Calculated properties

amorphous In2O3 (a-In2O3), O atom (bonded to 3 In; 3.19 Å from the defect) at an O vacancy holding two H (charge +2; as one H on metal and a hydroxyl; the missing O was bonded to 4 In; nearest metals In at 2.1 Å, In at 2.1 Å, In at 2.4 Å, In at 2.6 Å and In at 3.5 Å); r2SCAN meta-GGA (remark: such values missed their lab check; a learned potential made the glass); oxygen-17 quadrupolar coupling C_Q 6.01 MHz; electric field gradient asymmetry parameter 0.23
amorphous gallium zinc oxide with an atomic Ga:Zn ratio of 1:5, O atom (bonded to 4 Zn; 3.00 Å from the defect) at an O vacancy (charge 0; the missing O was bonded to 1 Ga and 2 Zn; nearest metals Ga at 1.5 Å, Zn at 1.5 Å, Zn at 1.8 Å, Ga at 3.1 Å and Zn at 3.2 Å); LAK on r2SCAN geometries (remark: such values missed their lab check; a learned potential made the glass); oxygen-17 quadrupolar coupling C_Q -1.96 MHz
amorphous In-Ga-Zn-O (In:Ga:Zn = 3:2:1), O atom (bonded to 1 In, 1 Ga and 1 Zn at 1.82 to 2.16 Å), undefected host, quenched structure no. 4; HSE06 on r2SCAN geometries (remark: such values missed their lab check; a learned potential made the glass); oxygen-17 quadrupolar coupling C_Q 4.95 MHz
amorphous In-Ga-Zn-O (In:Ga:Zn = 2:3:1), O atom (bonded to 1 In and 2 Zn; 3.65 Å from the defect) at interstitial H (charge -1; as a hydroxyl; nearest metals Zn at 2.4 Å, Ga at 2.6 Å, In at 2.7 Å, In at 2.8 Å and Ga at 3.0 Å); HSE06 on r2SCAN geometries (remark: such values missed their lab check; a learned potential made the glass; it may ionize in a larger cell; metals trap two of the electrons, and in HSE06 such forms are almost never as stable as charge +1); oxygen-17 quadrupolar coupling C_Q 4.00 MHz
amorphous In-Ga oxide (In:Ga = 1:5), O atom (bonded to 1 In and 2 Ga; 3.88 Å from the defect) at interstitial H (charge +1; as a hydroxyl; nearest metals Ga at 2.4 Å, Ga at 2.5 Å, In at 2.5 Å, Ga at 2.7 Å and Ga at 3.3 Å); LAK on r2SCAN geometries (remark: such values missed their lab check; a learned potential made the glass); oxygen-17 quadrupolar coupling C_Q 4.03 MHz
amorphous Ga-Zn oxide (Ga:Zn = 5:1), O atom (of a hydroxyl; neighbours Ga at 1.87 Å (which has 4 O), Ga at 1.91 Å (4 O); H at 1.009 Å; 1.01 Å from the defect) at interstitial H (charge +1; as a hydroxyl; nearest metals Ga at 2.4 Å, Ga at 2.5 Å, Ga at 2.5 Å, Zn at 3.0 Å and Ga at 3.1 Å); LAK on r2SCAN geometries (remark: such values missed their lab check; a learned potential made the glass; the sign means little, as η is near 1); oxygen-17 quadrupolar coupling C_Q 4.95 MHz; electric field gradient asymmetry parameter 0.91
amorphous indium zinc oxide with an atomic In:Zn ratio of 5:1, O atom (bonded to 2 In and 2 Zn; 3.73 Å from the defect) at interstitial H (charge +1; as a hydroxyl; nearest metals Zn at 2.3 Å, Zn at 2.3 Å, In at 2.5 Å, In at 2.6 Å and In at 2.7 Å); HSE06 on r2SCAN geometries (remark: such values missed their lab check; a learned potential made the glass); oxygen-17 quadrupolar coupling C_Q -1.49 MHz
low-density a-InGaZnO4 model with ρ = 5.24 g·cm⁻³, O atom (bonded to 1 In and 2 Ga; 3.86 Å from the defect) at an O vacancy with one H 2.8 Å away (charge -1; as H on metal; the missing O was bonded to 2 Ga and 2 Zn; the metals nearest to the vacant site are Ga at 1.5 Å, Ga at 1.6 Å, Zn at 2.5 Å, Zn at 2.8 Å and Ga at 3.6 Å); r2SCAN meta-GGA (remark: such values missed their lab check; a learned potential made the glass; metals trap two of the electrons, and in HSE06 such forms are almost never as stable as charge +1); oxygen-17 quadrupolar coupling C_Q 4.89 MHz; electric field gradient asymmetry parameter 0.29
amorphous gallium zinc oxide with an atomic Ga:Zn ratio of 2:1, O atom (neighbours Ga at 1.89 Å (which has 5 O), Ga at 1.90 Å (4 O), Zn at 2.02 Å (4 O), Zn at 2.09 Å (4 O); 3.89 Å from the defect) at an O vacancy (charge +2; the missing O was bonded to 2 Ga and 2 Zn; nearest metals Ga at 2.1 Å, Ga at 2.3 Å, Zn at 2.4 Å, Zn at 2.7 Å and Ga at 3.6 Å); r2SCAN meta-GGA (remark: such values missed their lab check; a learned potential made the glass; the sign means little, as η is near 1); oxygen-17 quadrupolar coupling C_Q 2.27 MHz; electric field gradient asymmetry parameter 0.88
amorphous In-Ga-Zn oxide (In:Ga:Zn = 4:1:1), O atom (neighbours In at 2.11 Å (which has 5 O), In at 2.21 Å (6 O), In at 2.36 Å (6 O), In at 2.45 Å (4 O); 3.62 Å from the defect) at an O vacancy holding one H (charge -1; as H on metal; the missing O was bonded to 1 In and 2 Ga; nearest metals Ga at 1.6 Å, In at 1.7 Å, Ga at 2.1 Å, In at 3.5 Å and In at 3.6 Å); LAK on r2SCAN geometries (remark: such values missed their lab check; a learned potential made the glass; it may ionize in a larger cell; metals trap two of the electrons, and in HSE06 such forms are almost never as stable as charge +1); oxygen-17 quadrupolar coupling C_Q -1.59 MHz; electric field gradient asymmetry parameter 0.58
amorphous Ga-Zn oxide (Ga:Zn = 1:1), O atom (bonded to 1 Ga and 2 Zn; 3.54 Å from the defect) at interstitial H (charge -1; as a hydroxyl; nearest metals Ga at 2.4 Å, Ga at 2.6 Å, Zn at 2.7 Å, Ga at 2.8 Å and Ga at 2.8 Å); HSE06 on r2SCAN geometries (remark: such values missed their lab check; a learned potential made the glass; metals trap two of the electrons); oxygen-17 quadrupolar coupling C_Q 5.30 MHz
amorphous indium zinc oxide with an atomic In:Zn ratio of 2:1, O atom (bonded to 3 In and 1 Zn; 2.77 Å from the defect) at an O vacancy (charge +2; the missing O was bonded to 3 In; nearest metals In at 2.3 Å, In at 2.7 Å, In at 2.8 Å, Zn at 2.9 Å and Zn at 3.0 Å); r2SCAN meta-GGA (remark: such values missed their lab check; a learned potential made the glass; includes a lasting rearrangement of the glass); oxygen-17 quadrupolar coupling C_Q 1.77 MHz; electric field gradient asymmetry parameter 0.86
amorphous indium gallium oxide with an atomic In:Ga ratio of 3:1, O atom (bonded to 1 In and 2 Ga at 1.84 to 2.17 Å), undefected host, quenched structure no. 7; r2SCAN meta-GGA (remark: such values missed their lab check; a learned potential made the glass); oxygen-17 quadrupolar coupling C_Q 5.77 MHz; electric field gradient asymmetry parameter 0.34
amorphous Ga-Zn oxide (Ga:Zn = 1:2), O atom (bonded to 1 Ga and 3 Zn; 3.24 Å from the defect) at interstitial H (charge -1; as a hydroxyl; nearest metals Ga at 2.3 Å, Zn at 2.4 Å, Ga at 2.6 Å, Ga at 2.7 Å and Zn at 2.8 Å); HSE06 on r2SCAN geometries (remark: such values missed their lab check; a learned potential made the glass; it may ionize in a larger cell; metals trap two of the electrons, and in HSE06 such forms are almost never as stable as charge +1); oxygen-17 quadrupolar coupling C_Q 2.85 MHz
amorphous In-Ga-Zn-O (In:Ga:Zn = 1:3:6), O atom (bonded to 1 In, 1 Ga and 1 Zn; 3.07 Å from the defect) at an O vacancy holding one H (charge -1; as H on metal; the missing O was bonded to 1 In, 1 Ga and 2 Zn; nearest metals Zn at 1.5 Å, Ga at 1.7 Å, Zn at 2.0 Å, In at 2.6 Å and Ga at 3.5 Å); HSE06 on r2SCAN geometries (remark: such values missed their lab check; a learned potential made the glass; metals trap two of the electrons, and in HSE06 such forms are almost never as stable as charge +1; the sign means little, as η is near 1); oxygen-17 quadrupolar coupling C_Q 4.52 MHz
amorphous In-Ga-Zn-O (In:Ga:Zn = 3:1:2), O atom (bonded to 2 In and 2 Zn; 3.78 Å from the defect) at interstitial H (charge -1; as a hydroxyl; nearest metals Zn at 2.4 Å, Zn at 2.5 Å, Ga at 2.9 Å, Ga at 3.2 Å and In at 3.3 Å); LAK on r2SCAN geometries (remark: such values missed their lab check; a learned potential made the glass; it may ionize in a larger cell; metals trap two of the electrons, and in HSE06 such forms are almost never as stable as charge +1; includes a lasting rearrangement of the glass); oxygen-17 quadrupolar coupling C_Q -1.63 MHz
amorphous In-Ga-Zn-O (In:Ga:Zn = 2:1:3), O atom (bonded to 2 In and 2 Zn at 1.99 to 2.18 Å) (the lower in coupling of 2 such), undefected host, quenched structure no. 4; r2SCAN meta-GGA (remark: such values missed their lab check; a learned potential made the glass; the sign means little, as η is near 1); oxygen-17 quadrupolar coupling C_Q -2.83 MHz; electric field gradient asymmetry parameter 0.97
amorphous In-Ga-Zn-O (In:Ga:Zn = 5:1:3), O atom (bonded to 2 In and 1 Zn; 2.96 Å from the defect) at an O vacancy holding one H (charge -1; as H on metal; the missing O was bonded to 2 In and 2 Zn; nearest metals In at 1.6 Å, In at 2.0 Å, Zn at 2.1 Å, Zn at 3.2 Å and Zn at 3.5 Å); HSE06 on r2SCAN geometries (remark: such values missed their lab check; a learned potential made the glass; metals trap two of the electrons, and in HSE06 such forms are almost never as stable as charge +1; the sign means little, as η is near 1); oxygen-17 quadrupolar coupling C_Q -3.18 MHz
amorphous indium zinc oxide with an atomic In:Zn ratio of 1:2, O atom (bonded to 1 In and 3 Zn; 2.54 Å from the defect) at an O vacancy holding one H (charge -1; as H on metal; the missing O was bonded to 4 Zn; nearest metals Zn at 1.6 Å, Zn at 1.6 Å, Zn at 1.8 Å, Zn at 2.1 Å and Zn at 3.3 Å); HSE06 on r2SCAN geometries (remark: such values missed their lab check; a learned potential made the glass; it may ionize in a larger cell; metals trap two of the electrons, and in HSE06 such forms are almost never as stable as charge +1); oxygen-17 quadrupolar coupling C_Q 2.17 MHz
amorphous In-Ga-Zn-O (In:Ga:Zn = 10:1:1), O atom (bonded to 3 In and 1 Ga at 2.06 to 2.31 Å), undefected host, quenched structure no. 7; HSE06 on r2SCAN geometries (remark: such values missed their lab check; a learned potential made the glass); oxygen-17 quadrupolar coupling C_Q 1.86 MHz
amorphous In-Ga-Zn oxide (In:Ga:Zn = 1:2:1), O atom (bonded to 2 In and 1 Zn; to 3 In and 1 Zn without the defect; 2.49 Å from the defect) at an O vacancy (charge +2; the missing O was bonded to 1 In, 2 Ga and 1 Zn; nearest metals In at 2.2 Å, Ga at 2.3 Å, Ga at 2.3 Å, Zn at 2.4 Å and Ga at 3.2 Å); HSE06 on r2SCAN geometries (remark: such values missed their lab check; a learned potential made the glass; includes a lasting rearrangement of the glass); oxygen-17 quadrupolar coupling C_Q 4.44 MHz
amorphous In-Ga-Zn-O (In:Ga:Zn = 1:4:1), O atom (bonded to 2 In and 1 Ga; 2.97 Å from the defect) at interstitial H (charge -1; as H on metal; nearest metals Zn at 1.7 Å, Zn at 1.7 Å, Ga at 2.6 Å, Ga at 3.1 Å and In at 3.3 Å); r2SCAN meta-GGA (remark: such values missed their lab check; a learned potential made the glass; usually not the lowest form at this charge; the sign means little, as η is near 1); oxygen-17 quadrupolar coupling C_Q -5.53 MHz; electric field gradient asymmetry parameter 0.93
amorphous indium zinc oxide with an atomic In:Zn ratio of 1:1, O atom (bonded to 3 In and 1 Zn; 3.97 Å from the defect) at an O vacancy with one H 3.6 Å away (charge -1; as H on metal; the missing O was bonded to 1 In and 3 Zn; the metals nearest to the vacant site are In at 2.0 Å, Zn at 2.1 Å, In at 2.4 Å, In at 2.6 Å and Zn at 3.1 Å); r2SCAN meta-GGA (remark: such values missed their lab check; a learned potential made the glass; it may ionize in a larger cell; metals trap two of the electrons, and in HSE06 such forms are almost never as stable as charge +1); oxygen-17 quadrupolar coupling C_Q -2.22 MHz; electric field gradient asymmetry parameter 0.75
amorphous indium zinc oxide with an atomic In:Zn ratio of 1:3, O atom (bonded to 4 Zn; 3.81 Å from the defect) at an O vacancy (charge 0; the missing O was bonded to 1 In and 3 Zn; nearest metals In at 1.7 Å, Zn at 1.8 Å, Zn at 2.1 Å, Zn at 2.5 Å and In at 3.3 Å); HSE06 on r2SCAN geometries (remark: such values missed their lab check; a learned potential made the glass; it may ionize in a larger cell); oxygen-17 quadrupolar coupling C_Q 1.38 MHz
amorphous indium gallium oxide with an atomic In:Ga ratio of 1:2, O atom (bonded to 3 Ga at 1.85 to 1.91 Å), undefected host, quenched structure no. 4; HSE06 on r2SCAN geometries (remark: such values missed their lab check; a learned potential made the glass); oxygen-17 quadrupolar coupling C_Q 5.61 MHz
amorphous Ga2O3, O atom (bonded to 3 Ga; 2.74 Å from the defect) at interstitial H (charge -1; as a hydroxyl; nearest metals Ga at 2.4 Å, Ga at 2.5 Å, Ga at 2.8 Å, Ga at 3.0 Å and Ga at 3.0 Å); HSE06 on r2SCAN geometries (remark: such values missed their lab check; a learned potential made the glass; metals trap two of the electrons; includes a lasting rearrangement of the glass); oxygen-17 quadrupolar coupling C_Q 7.17 MHz
amorphous In-Ga-Zn-O (In:Ga:Zn = 2:1:1), O atom (bonded to 4 In; 3.34 Å from the defect) at an O vacancy (charge 0; the missing O was bonded to 1 In, 2 Ga and 1 Zn; nearest metals Ga at 1.6 Å, Ga at 1.6 Å, In at 2.2 Å, Zn at 2.4 Å and In at 3.7 Å); HSE06 on r2SCAN geometries (remark: such values missed their lab check; a learned potential made the glass; the sign means little, as η is near 1); oxygen-17 quadrupolar coupling C_Q 2.13 MHz
amorphous In-Zn oxide (In:Zn = 1:5), O atom (neighbours Zn at 1.91 Å (which has 3 O), Zn at 1.98 Å (4 O), Zn at 2.05 Å (4 O), In at 2.27 Å (5 O); 1.65 Å from the defect) at an O vacancy (charge +2; the missing O was bonded to 4 Zn; nearest metals Zn at 1.9 Å, Zn at 2.2 Å, Zn at 2.5 Å, Zn at 2.5 Å and Zn at 3.3 Å); LAK on r2SCAN geometries (remark: such values missed their lab check; a learned potential made the glass; the sign means little, as η is near 1); oxygen-17 quadrupolar coupling C_Q 1.92 MHz; electric field gradient asymmetry parameter 0.85
amorphous In-Ga-Zn-O (In:Ga:Zn = 5:1:6), O atom (bonded to 2 In and 2 Zn at 2.00 to 2.35 Å), undefected host, quenched structure no. 5; HSE06 on r2SCAN geometries (remark: such values missed their lab check; a learned potential made the glass); oxygen-17 quadrupolar coupling C_Q 3.87 MHz
amorphous indium gallium oxide with an atomic In:Ga ratio of 2:1, O atom (bonded to 3 In; 3.11 Å from the defect) at an O vacancy holding one H (charge -1; as H on metal; the missing O was bonded to 1 In and 2 Ga; nearest metals In at 1.7 Å, Ga at 1.9 Å, Ga at 2.4 Å, In at 3.2 Å and Ga at 3.4 Å); HSE06 on r2SCAN geometries (remark: such values missed their lab check; a learned potential made the glass; it may ionize in a larger cell; metals trap two of the electrons, and in HSE06 such forms are almost never as stable as charge +1); oxygen-17 quadrupolar coupling C_Q 4.78 MHz
amorphous In-Ga-Zn oxide (In:Ga:Zn = 2:1:2), O atom (bonded to 1 In, 1 Ga and 2 Zn; 3.24 Å from the defect) at interstitial H (charge -1; as H on metal; nearest metals In at 1.8 Å, Zn at 1.9 Å, Ga at 2.7 Å, Zn at 2.8 Å and In at 3.6 Å); HSE06 on r2SCAN geometries (remark: such values missed their lab check; a learned potential made the glass; usually not the lowest form at this charge; includes a lasting rearrangement of the glass); oxygen-17 quadrupolar coupling C_Q -4.09 MHz
amorphous In-Ga-Zn oxide (In:Ga:Zn = 3:1:1), O atom (bonded to 2 In, 1 Ga and 1 Zn; 3.19 Å from the defect) at an O vacancy holding one H (charge +1; as H on metal; the missing O was bonded to 1 In and 2 Ga; nearest metals Ga at 1.9 Å, Ga at 2.2 Å, In at 2.8 Å, In at 3.4 Å and In at 3.5 Å); r2SCAN meta-GGA (remark: such values missed their lab check; a learned potential made the glass); oxygen-17 quadrupolar coupling C_Q 3.31 MHz; electric field gradient asymmetry parameter 0.70